Sr2Au4Zn3Al (P-4m2) by DFT (r2SCAN) => calculated band gap with spin-orbit coupling 0.00 eV
WCoNi4 (C2/m, monoclinic) by DFT (r2SCAN) => calculated band gap with spin-orbit coupling 0.00 eV
Ba2IrAuC (P4/mmm) by DFT (r2SCAN) => calculated band gap with spin-orbit coupling 0.00 eV
Y4InTe3 (Cmmm, orthorhombic) by r2SCAN+rVV10 => calculated band gap with spin-orbit coupling 0.00 eV
Au5Al3 (Cm) by DFT (r2SCAN) => calculated band gap with spin-orbit coupling 0.00 eV
Pd6In2Te (P-62m) by hybrid DFT (HSE06) => calculated band gap with spin-orbit coupling 0.00 eV
MnPt6Zn (P4/mmm, tetragonal) by DFT (r2SCAN) => calculated band gap with spin-orbit coupling 0.00 eV
Mn2Ni9Ir (P4/mmm, tetragonal) by DFT (r2SCAN) => calculated band gap with spin-orbit coupling 0.00 eV
Ag6TaVS8 (P-4m2, tetragonal) by hybrid DFT (HSE06) => calculated band gap with spin-orbit coupling 1.83 eV
Mg6PdPt5 (Cmmm, orthorhombic) by DFT (r2SCAN) => calculated band gap with spin-orbit coupling 0.00 eV
In8Bi (I4/mmm) by DFT (r2SCAN) => calculated band gap with spin-orbit coupling 0.00 eV
NaCePu2S4 (P2/m, monoclinic) by DFT (r2SCAN) => calculated band gap with spin-orbit coupling 0.00 eV